With HSE06, we obtain for orthorhombic sodium strontium orthoborate (NaSrBO3) in Pnma a static dielectric constant of 10.9.